Formula & System & Functional & Remark & Result \\
\hline
CoCp(CO)2 adsorbed on fluorinated wurtzite ZnO(10-10), with 11.9 F per nm² & intact molecule, surface coverage 0.75 nm^-2 & HSE06-D3//r2SCAN+rVV10 & not checked against measurements; the surface is metastable, as it has a lower form; a bond of the surface opens & adsorption energy (negative if bound) -1.15 eV \\
AlH3(ads) on Co(0001) & - & RPBE//rev-vdW-DF2 & the same calculation in rev-vdW-DF2 missed its lab check; some starts fell apart, so it may be short-lived & adsorption energy E_ads (negative = bound) -1.61 eV; formation energy using bulk aluminum and the gas-phase H2 molecule as references -0.32 eV \\
SiH4 on Ge(100)-(2×1) with each dimer atom capped by a single Cl & intact molecule, surface coverage 0.78 nm^-2 & r2SCAN+rVV10 & not checked against measurements & adsorption energy (negative if bound) -0.13 eV \\
disilazane adsorbed on α-cristobalite SiO2(101) with 4.9 single silanols per nm² & intact molecule, surface coverage 0.61 nm^-2 & r2SCAN+rVV10 & this method missed its lab check & adsorption energy (negative if bound) -0.64 eV \\
PhEt adsorbed on Ru(10-11) & PhEt: ethylbenzene & RPBE//rev-vdW-DF2 & the same calculation in rev-vdW-DF2 missed its lab check & adsorption energy E_ads (negative = bound) -0.59 eV; formation energy (reference species: CH4(g), H2(g)) 7.89 eV \\
Rh(hfac)(CO)2 adsorbed on Rh(111) & hfac: hexafluoroacetylacetonate & optB88-vdW//rev-vdW-DF2 & the same calculation in rev-vdW-DF2 missed its lab check & adsorption energy E_ads (negative = bound) -3.41 eV; formation energy (reference states: Rh(s), CH4(g), H2O(g), HF(g), H2(g)) 10.16 eV \\
SiCl2F2(ads) on TaSi2(10-12) with Si termination & - & RPBE//rev-vdW-DF2 & the same calculation in rev-vdW-DF2 missed its lab check & adsorption energy E_ads (negative = bound) 0.18 eV; ΔE_form (ref. HF(g), SiH4(g), HCl(g), H2(g)) -3.51 eV \\
CH3F adsorbed on C49 TiSi2(021) with Si termination (a < c < b setting) & - & rev-vdW-DF2 & this method missed its lab check & adsorption energy E_ads (negative = bound) -0.19 eV; formation energy w.r.t. CH4(g) + HF(g) + H2(g) 0.92 eV \\
NiCp2 adsorbed on bare Mo(110) & intact molecule, surface coverage 0.89 nm^-2 & r2SCAN+rVV10 & this method missed its lab check; partly dissociated, with a bond stretched by over 18%; at best metastable, as a reacted form is lower in r2SCAN+rVV10 & adsorption energy (negative if bound) -3.87 eV \\
NO on a tetragonal MoSi2(110) surface terminated by both Mo and Si atoms & - & optB88-vdW//rev-vdW-DF2 & the same calculation in rev-vdW-DF2 missed its lab check; some starts fell apart, so it may be short-lived & adsorption energy E_ads (negative = bound) -3.19 eV; formation energy w.r.t. NH3(g) + H2O(g) + H2(g) 0.91 eV \\
octafluorocyclobutane adsorbed on bare rutile TiO2(110) & intact molecule, surface coverage 0.87 nm^-2 & r2SCAN+rVV10 & not checked against measurements; depends on the slab's thickness & adsorption energy (negative if bound) -0.65 eV \\
TiI4 adsorbed on fluorinated α-Al2O3(0001), with 15.3 bridging F per nm² & coverage 0.73 per nm², intact & HSE06-D3//r2SCAN+rVV10 & not checked against measurements & adsorption energy (negative if bound) -0.78 eV \\
SiH4 adsorbed on hydroxylated m-HfO2(001), 7.6 bridging OH nm⁻² & intact molecule, surface coverage 0.95 nm^-2 & rev-vdW-DF2//r2SCAN+rVV10 & not checked against measurements & adsorption energy (negative if bound) -0.27 eV \\
CO adsorbed on bare RuAl(110) & coverage 1.00 per nm², intact & r2SCAN+rVV10 & this method missed its lab check & adsorption energy (negative if bound) -2.41 eV \\
SiMe4 adsorbed on hydroxylated bixbyite Y2O3(111), with 3.1 bridging OH per nm² & intact molecule, surface coverage 0.52 nm^-2 & ωB97M-V//r2SCAN+rVV10 & not checked against measurements & adsorption energy (negative if bound) -0.61 eV \\
Al(N(CH3)2)2F adsorbed on Al-terminated Al3Ti(110) & - & optB88-vdW//rev-vdW-DF2 & the same calculation in rev-vdW-DF2 missed its lab check & adsorption energy E_ads (negative = bound) -2.85 eV; formation energy (reference states: Al(s), CH4(g), NH3(g), HF(g), H2(g)) -1.23 eV \\
HI on Si(100)-(2×1) with each dimer atom capped by a single Cl & intact molecule, surface coverage 0.85 nm^-2 & HSE06-D3//r2SCAN+rVV10 & not checked against measurements & adsorption energy (negative if bound) -0.22 eV \\
O/m-ZrO2(-111) (bare surface) & adsorbate surface density 0.75 × 10¹⁸ m⁻² & RPA+rSE@PBEsol//r2SCAN+rVV10 & not checked against measurements & adsorption energy (negative if bound) -2.67 eV \\
Sn(NMe2)4 adsorbed on bare Cu(111) & intact molecule, surface coverage 0.67 nm^-2 & vdW-DF2 & the same calculation in r2SCAN+rVV10 missed its lab check; partly dissociated, with a bond stretched by over 18%; at best metastable, as a reacted form is lower in r2SCAN+rVV10 & adsorption energy (negative if bound) -1.33 eV \\
Mo(CO)6 adsorbed on the clean m-WO3(001) surface & intact molecule, surface coverage 0.92 nm^-2 & HSE06-D3//r2SCAN+rVV10 & not checked against measurements & adsorption energy (negative if bound) -0.94 eV \\
SiHCl3 on TiN(111) capped by 1 ML O in the N lattice sites of the next layer & intact molecule, surface coverage 1.08 nm^-2 & r2SCAN+rVV10 & not checked against measurements; an idealized termination & adsorption energy (negative if bound) -0.41 eV \\
HfCl4 adsorption on clean P4_2/mnm GeO2(110) & intact molecule, surface coverage 0.93 nm^-2 & HSE06-D3//r2SCAN+rVV10 & not checked against measurements; depends on the slab's thickness & adsorption energy (negative if bound) -2.48 eV \\
WO2Cl2 adspecies on the Si termination of tetragonal WSi2(112) & - & r2SCAN+rVV10//rev-vdW-DF2 & the same calculation in rev-vdW-DF2 missed its lab check & adsorption energy E_ads (negative = bound) -3.32 eV; reaction energy to form it from solid tungsten and gaseous HCl, H2O and H2 -3.88 eV \\
Hf(NEtMe)4 adsorbed on bare cubic TaN(100), distorted & intact molecule, surface coverage 0.65 nm^-2 & rev-vdW-DF2 & the same calculation in r2SCAN+rVV10 missed its lab check; the thin slab distorts; the surface is metastable, as it has a lower form & adsorption energy (negative if bound) -3.22 eV \\
atomic F adsorbed on Mo/N-terminated β-Mo2N(001) & - & rev-vdW-DF2 & this method missed its lab check & adsorption energy E_ads (negative = bound) -5.33 eV; formation energy (reference species: HF(g), H2(g)) -1.44 eV \\
O3(ads) on Ir(111) & - & rev-vdW-DF2 & this method missed its lab check; some starts fell apart, so it may be short-lived & adsorption energy E_ads (negative = bound) -2.67 eV; formation energy (reference species: H2O(g), H2(g)) 5.91 eV \\
hexafluorobutadiene adsorbed on hydroxylated hexagonal La2O3(0001), with 10.0 OH per nm² & coverage 0.83 per nm², intact & RPBE-D3//r2SCAN+rVV10 & not checked against measurements; one of several forms of this termination; the surface is metastable, as it has a lower form; a bond of the surface opens & adsorption energy (negative if bound) -1.12 eV \\
PF3 adsorbed on Pt(111) & - & r2SCAN+rVV10//rev-vdW-DF2 & the same calculation in rev-vdW-DF2 missed its lab check & adsorption energy E_ads (negative = bound) -2.27 eV; formation energy w.r.t. HF(g) + PH3(g) + H2(g) -3.67 eV \\
aniline adsorbed on Si0.5Ge0.5(100)-(2×1), with one Cl on each dimer atom & intact molecule, surface coverage 0.82 nm^-2 & HSE06-D3//r2SCAN+rVV10 & not checked against measurements; one random arrangement of the alloy & adsorption energy (negative if bound) -0.51 eV \\
HF on β-Si3N4(0001) with surface coverages of 6.0 OH/nm² and 6.0 NH/nm² & intact molecule, surface coverage 0.67 nm^-2 & rev-vdW-DF2//r2SCAN+rVV10 & not checked against measurements; the surface is metastable, as it has a lower form & adsorption energy (negative if bound) -0.52 eV \\
cyclic CH(SiI3)CHCHCHCH adsorbed on Si-terminated CoSi2(111) & - & RPBE//rev-vdW-DF2 & the same calculation in rev-vdW-DF2 missed its lab check & adsorption energy E_ads (negative = bound) 0.54 eV; ΔE_form (ref. HI(g), SiH4(g), CH4(g), H2(g)) 5.41 eV \\
Br adatom on Al-terminated Al3Ta(110) & - & r2SCAN+rVV10//rev-vdW-DF2 & the same calculation in rev-vdW-DF2 missed its lab check & adsorption energy E_ads (negative = bound) -3.46 eV; formation energy (reference species: HBr(g), H2(g)) -1.77 eV \\